Relaxed structures from a DFT study of F on N's site at the threading mixed (a+c) dislocation in GaN (P63mc)

They can include metastable forms and reference structures, such as a clean host or a free molecule. Learned potentials proposed many of the starting structures, and made any amorphous part.

The defect in the dipole's cell (FGa336N335, charge -1, net moment 1 μB), relaxed in r2SCAN:
672
Lattice="19.2073 -19.3712 2.4399 18.9034 19.3712 -3.2153 0 0 10.3674" pbc="T T T"
N 13.82 11.988 -1.966
N 21.743 9.207 -1.765
N 17.029 11.965 -1.77
N 23.377 11.988 -1.776
N 20.224 11.971 -1.71
N 15.632 14.808 -1.639
N 18.82 14.753 -1.579
N 21.98 14.755 -1.596
Ga 28.059 7.441 -1.54
Ga 13.736 10.118 -1.435
Ga 26.474 10.156 -1.382
N 20.669 17.533 -1.385
N 17.493 17.56 -1.371
Ga 15.327 7.27 -1.33
Ga 26.628 4.711 -1.187
Ga 24.931 7.419 -1.226
Ga 16.94 10.097 -1.201
Ga 23.329 10.152 -1.172
Ga 15.424 12.922 -1.164
Ga 24.971 12.911 -1.174
Ga 18.571 7.337 -1.118
Ga 21.775 7.383 -1.09
Ga 20.151 10.123 -1.114
Ga 18.634 12.886 -1.051
Ga 21.819 12.901 -1.053
Ga 23.508 4.651 -0.984
Ga 20.336 4.609 -0.933
Ga 17.245 15.679 -0.896
Ga 20.423 15.667 -0.882
Ga 25.421 1.933 -0.794
Ga 32.204 1.208 -0.658
Ga 22.272 1.871 -0.695
Ga 19.113 18.443 -0.664
Ga 35.35 0.949 -0.612
N 32.581 4.77 -0.407
N 7.098 4.649 -0.264
Ga 12.85 0.538 -0.131
Ga 34.172 3.753 -0.137
N 10.373 4.58 -0.087
Ga 9.892 0.844 0.041
N 8.881 7.408 -0.038
Ga 3.589 0.919 0.075
Ga 6.75 0.915 0.057
N 29.564 4.799 0.213
N 10.554 10.222 0.164
Ga 16.777 -3.804 0.289
Ga 5.462 3.7 0.277
Ga 8.67 3.67 0.35
N 12.141 7.316 0.275
N 13.754 4.392 0.446
N 27.996 7.47 0.399
Ga 7.228 6.48 0.467
N 13.775 10.129 0.531
N 31.755 -4.535 0.562
Ga 11.942 3.577 0.581
N 15.356 7.256 0.64
N 26.428 10.181 0.562
N 12.21 -4.779 0.715
Ga 31.197 4.076 0.675
Ga 10.443 6.42 0.675
N 24.905 7.419 0.72
Ga 15.403 -6.597 0.812
N 26.596 4.697 0.754
Ga 29.621 6.6 0.847
N 18.585 7.318 0.843
N 16.958 10.099 0.763
N 20.147 10.126 0.842
N 23.305 10.164 0.777
N 15.445 12.939 0.801
N 24.926 12.945 0.775
N 10.661 -7.445 0.872
N 17.127 4.493 0.927
N 21.772 7.374 0.863
Ga 12.112 9.205 0.947
N 18.629 12.906 0.907
N 21.793 12.925 0.9
Ga 31.425 -6.338 1.018
N 20.355 4.579 1.026
N 23.508 4.636 0.965
Ga 28.039 9.268 1.041
N 33.508 -1.713 1.074
N 28.632 2.018 1.053
Ga 13.692 6.286 1.067
N 17.242 15.72 1.058
N 20.394 15.704 1.071
N 7.577 -7.393 1.234
Ga 13.85 -4.064 1.172
N 25.431 1.919 1.159
Ga 13.767 12.01 1.248
Ga 12.291 -6.591 1.321
N 9.246 -4.672 1.267
N 30.287 -0.517 1.259
N 35.371 1.006 1.347
N 32.242 1.308 1.282
N 15.992 1.645 1.335
N 19.142 1.781 1.3
N 22.291 1.844 1.26
Ga 28.203 3.845 1.333
Ga 26.517 6.534 1.275
Ga 15.319 9.146 1.267
Ga 24.903 9.245 1.332
N 19.084 18.489 1.29
N 27.192 -0.731 1.371
Ga 16.973 6.384 1.427
Ga 18.546 9.184 1.448
Ga 10.712 -9.249 1.481
N 6.196 -4.612 1.511
Ga 33.221 -3.622 1.468
N 24.149 -0.9 1.513
Ga 20.205 6.444 1.547
Ga 23.382 6.485 1.494
Ga 21.745 9.22 1.467
Ga 16.996 11.959 1.452
Ga 20.206 11.966 1.518
Ga 23.377 11.986 1.459
N 11.207 -1.988 1.559
N 21.024 -0.958 1.597
Ga 15.571 3.521 1.568
Ga 25.122 3.762 1.613
Ga 18.788 14.736 1.647
Ga 21.959 14.742 1.635
Ga 15.587 14.778 1.582
N 8.077 -1.85 1.694
N 14.75 -1.367 1.686
N 17.869 -1.054 1.688
Ga 18.798 3.651 1.724
Ga 21.986 3.704 1.725
Ga 9.187 -6.51 1.776
Ga 10.846 -3.826 1.846
N 26.004 -3.639 1.797
N 28.989 -3.365 1.774
N 4.926 -1.832 1.785
Ga 35.155 -0.884 1.799
Ga 32.093 -0.642 1.842
N 12.827 0.571 1.799
N 34.151 3.844 1.798
Ga 20.642 17.51 1.842
N 22.929 -3.704 1.855
Ga 27.084 1.11 1.854
Ga 30.353 1.442 1.92
Ga 17.473 17.524 1.853
N 19.824 -3.75 1.969
Ga 28.849 -1.492 1.998
N 3.616 0.943 2.03
N 6.774 0.942 2.011
N 9.905 0.885 1.992
Ga 20.773 0.915 2.024
Ga 23.924 0.97 1.95
N 23.085 -14.725 2.132
N 21.608 -6.496 2.141
N 24.796 -6.462 2.104
Ga 7.794 -3.71 2.144
Ga 17.645 0.834 2.075
Ga 33.851 1.984 2.111
N 19.912 -14.731 2.194
N 23.273 -9.234 2.234
N 28.038 -6.411 2.245
N 16.75 -3.886 2.225
Ga 25.783 -1.756 2.209
Ga 14.648 0.579 2.237
N 5.488 3.724 2.235
N 21.64 -11.989 2.262
N 24.841 -11.968 2.253
N 20.096 -9.26 2.334
N 26.496 -9.199 2.31
N 18.468 -6.548 2.34
Ga 4.673 -3.692 2.282
Ga 22.649 -1.833 2.294
N 8.699 3.704 2.312
N 16.79 -14.678 2.374
N 18.483 -11.984 2.418
Ga 19.514 -1.884 2.391
Ga 12.876 -1.396 2.397
Ga 9.717 -1.001 2.391
N 7.251 6.499 2.428
Ga 27.63 -4.522 2.467
Ga 16.371 -2.04 2.508
Ga 3.376 -0.924 2.521
Ga 6.542 -0.928 2.469
N 11.968 3.6 2.536
N 31.078 3.77 2.485
Ga 19.628 -18.46 2.553
N 16.945 -9.269 2.597
Ga 21.43 -4.63 2.63
Ga 24.536 -4.586 2.571
N 10.476 6.436 2.642
Ga 21.491 -15.689 2.735
N 15.348 -11.949 2.732
Ga 11.567 1.705 2.722
Ga 8.396 1.824 2.74
Ga 5.229 1.855 2.73
Ga 18.348 -15.693 2.84
Ga 23.23 -7.378 2.796
N 15.344 -6.57 2.75
Ga 18.362 -4.694 2.822
Ga 2.062 1.843 2.754
Ga 32.688 4.671 2.842
N 29.56 6.539 2.784
Ga 20.073 -12.93 2.935
Ga 23.237 -12.907 2.853
Ga 21.704 -10.161 2.918
Ga 24.886 -10.121 2.9
Ga 20.083 -7.423 2.916
Ga 26.445 -7.322 2.859
N 12.138 9.196 2.92
N 13.8 -9.25 2.992
N 31.458 -6.342 2.969
N 13.729 -3.782 2.99
Ga 7.115 4.625 2.957
N 13.748 6.291 3.045
N 27.99 9.24 2.981
Ga 18.559 -10.179 3.098
Ga 28.108 -10.093 3.06
Ga 10.371 4.54 3.125
Ga 16.948 -12.907 3.163
N 12.22 -11.903 3.173
Ga 16.97 -7.454 3.211
Ga 29.766 -7.247 3.237
N 26.463 6.489 3.218
Ga 8.868 7.401 3.177
N 15.364 9.127 3.237
N 13.838 11.966 3.215
N 12.228 -6.532 3.261
Ga 15.313 -4.733 3.309
N 28.107 3.749 3.272
N 24.877 9.228 3.278
Ga 15.424 -10.158 3.428
N 10.655 -9.213 3.422
N 33.286 -3.55 3.416
N 17.004 6.361 3.392
N 23.352 6.452 3.444
N 18.568 9.175 3.407
N 21.744 9.207 3.419
Ga 10.516 10.238 3.367
N 17.037 11.96 3.416
N 23.378 11.987 3.408
N 15.541 3.516 3.518
Ga 29.71 4.74 3.461
N 20.2 6.419 3.503
Ga 12.093 7.304 3.482
N 20.228 11.969 3.474
N 15.694 14.802 3.54
Ga 13.845 -12.818 3.57
N 25.064 3.704 3.559
Ga 28.059 7.443 3.644
N 18.842 14.751 3.604
N 21.988 14.754 3.587
Ga 13.85 -7.457 3.653
N 9.127 -6.467 3.719
N 18.769 3.615 3.683
N 21.943 3.66 3.678
Ga 13.777 4.419 3.675
Ga 13.742 10.11 3.743
Ga 12.282 -10.119 3.848
N 10.749 -3.741 3.781
N 35.146 -0.83 3.752
N 32.107 -0.622 3.781
N 27.039 1.035 3.813
Ga 26.474 10.157 3.802
N 20.675 17.533 3.799
N 17.507 17.559 3.813
Ga 29.449 -3.418 3.924
N 28.853 -1.545 3.937
N 23.87 0.915 3.906
N 30.299 1.341 3.863
Ga 15.328 7.266 3.853
Ga 12.361 -4.734 3.962
Ga 31.602 -4.42 3.981
N 17.601 0.788 4.025
N 20.725 0.864 3.977
Ga 26.629 4.713 3.998
Ga 24.931 7.42 3.958
Ga 16.942 10.094 3.982
Ga 23.329 10.152 4.011
Ga 15.43 12.924 4.009
Ga 24.972 12.912 4.01
Ga 10.727 -7.425 4.117
N 7.729 -3.658 4.089
N 33.852 2.064 4.063
Ga 17.091 4.544 4.142
Ga 18.572 7.336 4.066
Ga 21.775 7.383 4.094
Ga 20.152 10.122 4.07
Ga 18.638 12.886 4.13
Ga 21.821 12.901 4.13
N 4.624 -3.651 4.232
N 22.608 -1.886 4.248
N 25.754 -1.817 4.165
N 14.611 0.547 4.169
Ga 23.507 4.654 4.201
N 19.466 -1.942 4.345
Ga 33.504 -1.774 4.296
N 12.824 -1.327 4.332
N 9.66 -0.948 4.35
Ga 28.595 2.077 4.283
Ga 20.336 4.608 4.251
Ga 17.272 15.677 4.287
Ga 20.434 15.667 4.302
N 6.488 -0.88 4.425
Ga 25.421 1.94 4.391
N 19.652 -18.428 4.509
Ga 7.603 -7.392 4.476
Ga 9.276 -4.697 4.512
N 24.573 -4.61 4.526
N 27.814 -4.482 4.462
N 16.371 -2.121 4.457
N 3.332 -0.88 4.474
Ga 30.307 -0.548 4.534
Ga 32.209 1.217 4.52
Ga 19.122 1.824 4.527
Ga 22.273 1.873 4.488
Ga 19.119 18.444 4.519
N 21.397 -4.672 4.58
Ga 27.267 -0.751 4.637
Ga 35.353 0.949 4.572
Ga 15.975 1.72 4.558
N 21.512 -15.664 4.688
Ga 6.189 -4.626 4.748
Ga 24.159 -0.872 4.742
N 11.506 1.788 4.679
N 2.019 1.886 4.708
N 5.189 1.896 4.685
N 8.359 1.872 4.697
N 18.356 -15.657 4.789
N 23.25 -12.888 4.808
N 23.215 -7.389 4.751
N 26.472 -7.31 4.822
N 18.289 -4.753 4.765
Ga 11.156 -2.076 4.794
Ga 21.016 -0.921 4.826
N 32.584 4.771 4.778
N 20.069 -12.911 4.884
N 21.692 -10.156 4.869
N 24.899 -10.11 4.858
N 20.039 -7.442 4.863
Ga 8.046 -1.883 4.921
Ga 14.726 -1.285 4.925
Ga 17.857 -0.993 4.912
N 7.098 4.65 4.919
N 18.525 -10.176 5.043
N 28.135 -10.094 5.027
Ga 26.176 -3.609 5.018
Ga 4.898 -1.854 5.014
Ga 34.176 3.756 5.047
N 16.921 -12.88 5.105
Ga 22.96 -3.67 5.085
Ga 12.85 0.538 5.053
N 10.373 4.58 5.097
N 8.882 7.408 5.146
N 16.902 -7.484 5.153
N 29.775 -7.249 5.209
N 15.195 -4.825 5.245
Ga 19.83 -3.711 5.204
Ga 9.892 0.844 5.225
Ga 6.75 0.915 5.241
Ga 18.104 -17.524 5.259
Ga 24.804 -6.418 5.323
Ga 3.59 0.92 5.259
N 10.554 10.224 5.345
Ga 19.964 -14.766 5.428
Ga 23.12 -14.749 5.361
N 15.37 -10.173 5.368
Ga 21.618 -6.466 5.371
Ga 28.081 -6.279 5.435
N 29.563 4.793 5.4
N 13.78 -12.853 5.51
Ga 21.672 -11.995 5.494
Ga 24.855 -11.965 5.478
Ga 23.286 -9.213 5.463
Ga 26.5 -9.161 5.525
Ga 16.78 -3.803 5.473
Ga 5.462 3.7 5.461
Ga 8.67 3.67 5.533
N 12.141 7.317 5.458
Ga 16.865 -14.729 5.614
Ga 20.126 -9.248 5.571
N 13.775 -7.491 5.593
Ga 18.494 -6.519 5.58
N 13.754 4.393 5.629
N 27.996 7.467 5.584
Ga 18.536 -12.002 5.657
Ga 7.229 6.481 5.65
N 13.775 10.129 5.716
N 26.428 10.18 5.746
N 12.219 -10.146 5.787
Ga 16.995 -9.279 5.839
N 31.851 -4.553 5.848
Ga 11.942 3.577 5.764
N 15.357 7.256 5.824
N 12.212 -4.779 5.899
Ga 31.199 4.073 5.855
N 26.601 4.687 5.94
Ga 10.444 6.42 5.859
N 24.908 7.415 5.904
N 16.957 10.099 5.947
Ga 15.416 -11.986 5.974
Ga 15.404 -6.597 5.996
Ga 29.62 6.596 6.031
N 18.586 7.317 6.027
N 21.774 7.371 6.047
N 20.148 10.125 6.026
N 23.306 10.162 5.961
N 15.442 12.94 5.981
N 24.926 12.944 5.958
N 10.661 -7.444 6.056
N 17.128 4.493 6.112
Ga 12.111 9.203 6.129
N 18.629 12.906 6.09
N 21.793 12.924 6.083
Ga 13.858 -9.281 6.235
Ga 31.471 -6.326 6.196
N 28.644 1.994 6.239
N 20.358 4.577 6.21
N 23.515 4.628 6.151
Ga 28.038 9.266 6.225
N 17.239 15.719 6.247
N 33.537 -1.72 6.253
N 25.451 1.894 6.348
Ga 13.693 6.286 6.25
N 20.393 15.704 6.256
Ga 12.289 -11.945 6.415
N 7.578 -7.393 6.418
Ga 13.851 -4.064 6.355
N 22.3 1.839 6.444
Ga 13.781 11.994 6.438
Ga 12.292 -6.591 6.505
N 9.247 -4.671 6.451
N 30.306 -0.611 6.462
N 35.372 1.005 6.532
N 32.235 1.28 6.464
N 15.994 1.645 6.519
N 19.146 1.78 6.485
Ga 28.207 3.827 6.519
Ga 26.519 6.527 6.459
Ga 15.321 9.144 6.452
Ga 24.904 9.243 6.516
N 19.083 18.489 6.474
Ga 33.283 -3.642 6.644
N 27.27 -0.81 6.591
Ga 16.974 6.384 6.611
Ga 18.547 9.184 6.631
Ga 16.996 11.96 6.632
Ga 23.377 11.985 6.643
Ga 10.712 -9.248 6.665
N 6.199 -4.612 6.695
N 11.208 -1.988 6.743
N 24.174 -0.912 6.696
Ga 20.206 6.443 6.731
Ga 23.385 6.48 6.678
Ga 21.746 9.218 6.651
Ga 20.206 11.966 6.702
N 21.035 -0.96 6.781
Ga 15.573 3.521 6.753
Ga 25.13 3.747 6.798
Ga 18.788 14.735 6.832
Ga 21.958 14.741 6.819
Ga 15.589 14.776 6.768
N 8.078 -1.85 6.878
N 14.752 -1.367 6.87
N 17.875 -1.054 6.872
Ga 18.8 3.65 6.908
Ga 21.99 3.7 6.909
Ga 9.188 -6.51 6.96
Ga 10.847 -3.826 7.03
N 22.964 -3.704 7.039
N 26.129 -3.669 6.998
F 28.978 -3.445 6.988
N 4.929 -1.832 6.969
Ga 35.167 -0.886 6.981
Ga 32.119 -0.669 7.026
N 12.828 0.57 6.982
Ga 27.107 1.071 7.035
N 34.148 3.836 6.982
Ga 17.472 17.525 7.038
Ga 20.641 17.51 7.027
Ga 23.933 0.96 7.135
Ga 30.362 1.432 7.105
N 18.064 -17.469 7.214
N 19.838 -3.75 7.153
N 3.617 0.943 7.214
N 6.775 0.942 7.195
N 9.906 0.884 7.176
Ga 20.778 0.914 7.208
N 23.086 -14.724 7.316
N 21.616 -6.494 7.324
N 24.808 -6.464 7.284
Ga 7.796 -3.709 7.328
Ga 28.914 -1.538 7.287
Ga 17.648 0.834 7.259
Ga 33.846 1.975 7.294
N 19.914 -14.73 7.378
N 21.641 -11.987 7.445
N 24.844 -11.964 7.436
N 23.277 -9.231 7.418
N 28.075 -6.376 7.425
N 16.757 -3.885 7.408
Ga 25.799 -1.782 7.392
Ga 14.649 0.579 7.42
N 5.487 3.723 7.419
N 20.099 -9.258 7.518
N 26.506 -9.195 7.488
N 18.472 -6.547 7.523
Ga 4.677 -3.692 7.466
Ga 22.662 -1.834 7.479
N 8.7 3.703 7.496
N 16.793 -14.675 7.558
N 18.484 -11.982 7.602
Ga 19.52 -1.884 7.574
Ga 12.877 -1.396 7.58
Ga 9.718 -1.001 7.574
N 7.25 6.495 7.611
Ga 19.629 -18.46 7.737
Ga 24.577 -4.586 7.735
Ga 16.375 -2.04 7.692
Ga 3.379 -0.924 7.705
Ga 6.544 -0.928 7.653
N 11.969 3.6 7.719
N 31.078 3.756 7.667
N 16.946 -9.268 7.781
Ga 21.448 -4.629 7.811
Ga 27.658 -4.563 7.849
N 10.477 6.434 7.825
Ga 21.492 -15.688 7.918
N 15.349 -11.948 7.916
N 15.346 -6.569 7.934
Ga 11.568 1.704 7.906
Ga 2.062 1.842 7.938
Ga 8.397 1.823 7.924
Ga 5.23 1.854 7.914
Ga 18.349 -15.692 8.023
Ga 23.239 -12.906 8.036
Ga 23.236 -7.374 7.98
Ga 26.456 -7.323 8.02
Ga 18.37 -4.693 8.004
Ga 32.685 4.666 8.025
N 29.56 6.534 7.968
Ga 20.075 -12.929 8.118
Ga 21.706 -10.159 8.101
Ga 24.891 -10.117 8.08
Ga 20.087 -7.42 8.099
Ga 7.115 4.623 8.141
N 12.14 9.194 8.103
Ga 28.111 -10.095 8.243
N 13.8 -9.25 8.175
N 31.45 -6.356 8.165
N 13.731 -3.782 8.173
N 13.749 6.291 8.228
N 27.99 9.238 8.165
Ga 16.949 -12.905 8.347
Ga 18.561 -10.177 8.282
Ga 10.372 4.538 8.308
N 12.22 -11.905 8.357
Ga 16.973 -7.453 8.394
Ga 29.755 -7.258 8.419
N 12.229 -6.532 8.444
N 26.463 6.486 8.402
Ga 8.867 7.395 8.362
N 15.359 9.135 8.42
Ga 15.316 -4.732 8.492
N 28.106 3.739 8.457
N 24.877 9.227 8.461
Ga 15.425 -10.157 8.611
N 10.655 -9.213 8.606
N 33.284 -3.549 8.597
Ga 29.709 4.735 8.643
N 17.003 6.363 8.576
N 23.352 6.45 8.627
N 18.566 9.177 8.591
Ga 10.515 10.217 8.559
N 15.541 3.516 8.702
N 25.065 3.696 8.742
N 20.199 6.419 8.686
Ga 12.095 7.301 8.667
Ga 13.846 -12.817 8.754
Ga 13.85 -7.457 8.837
N 9.127 -6.467 8.902
N 35.142 -0.834 8.937
N 18.768 3.616 8.866
N 21.943 3.658 8.862
Ga 13.777 4.418 8.859
Ga 12.281 -10.12 9.032
Ga 31.642 -4.523 9.044
N 10.75 -3.742 8.964
N 32.106 -0.63 8.964
N 27.043 1.014 8.985
N 30.28 1.312 9.032
Ga 12.362 -4.733 9.146
N 23.869 0.909 9.089
N 28.875 -1.706 9.213
N 17.6 0.788 9.209
N 20.723 0.862 9.16
N 33.846 2.059 9.244
Ga 10.727 -7.425 9.301
N 7.729 -3.659 9.273
N 25.74 -1.836 9.34
Ga 17.091 4.546 9.326
N 4.624 -3.651 9.416
N 22.602 -1.891 9.431
N 14.611 0.548 9.353
N 19.463 -1.943 9.528
Ga 33.502 -1.775 9.485
N 12.823 -1.327 9.515
N 9.66 -0.948 9.533
Ga 28.59 2.07 9.47
N 16.369 -2.122 9.641
N 6.488 -0.88 9.608
N 19.654 -18.427 9.693
Ga 7.603 -7.393 9.659
Ga 9.276 -4.697 9.695
N 24.541 -4.632 9.687
N 3.332 -0.88 9.659
Ga 30.302 -0.563 9.71
Ga 15.974 1.72 9.742
Ga 19.121 1.824 9.711
N 21.385 -4.677 9.76
N 27.746 -4.561 9.761
Ga 27.256 -0.765 9.815
N 21.511 -15.665 9.872
N 23.205 -7.397 9.935
N 18.283 -4.755 9.947
Ga 6.188 -4.627 9.932
Ga 24.151 -0.875 9.93
N 11.505 1.788 9.863
N 2.018 1.885 9.892
N 5.188 1.895 9.869
N 8.359 1.872 9.88
N 18.355 -15.658 9.973
N 23.246 -12.892 9.991
N 24.89 -10.122 10.039
N 20.035 -7.445 10.046
N 26.442 -7.349 9.988
Ga 11.156 -2.076 9.977
Ga 21.012 -0.922 10.01
N 20.067 -12.913 10.068
N 21.688 -10.16 10.052
Ga 8.046 -1.883 10.105
Ga 14.725 -1.286 10.108
Ga 17.855 -0.993 10.095
N 18.522 -10.179 10.227
N 28.131 -10.101 10.211
Ga 26.083 -3.608 10.232
Ga 4.897 -1.854 10.198
N 16.919 -12.883 10.289
N 16.899 -7.486 10.336
Ga 22.941 -3.677 10.269
Ga 29.323 -3.495 10.262
Ga 18.104 -17.524 10.443
N 29.761 -7.271 10.389
N 15.192 -4.826 10.428
Ga 19.823 -3.713 10.387
Ga 23.119 -14.752 10.545
Ga 24.79 -6.431 10.51
Ga 19.963 -14.768 10.612
N 15.368 -10.175 10.552
Ga 23.28 -9.219 10.647
Ga 21.611 -6.469 10.556
N 13.778 -12.857 10.694
Ga 21.67 -11.998 10.678
Ga 24.851 -11.973 10.662
Ga 26.484 -9.186 10.714
Ga 28.033 -6.401 10.663
Ga 16.862 -14.733 10.798
Ga 18.534 -12.004 10.841
Ga 20.123 -9.251 10.754
N 13.773 -7.492 10.777
Ga 18.491 -6.52 10.764
N 12.219 -10.148 10.971
Ga 16.993 -9.281 11.023
Ga 15.414 -11.989 11.158
Ga 13.857 -9.283 11.419
Ga 12.289 -11.947 11.599
N 18.062 -17.471 12.397
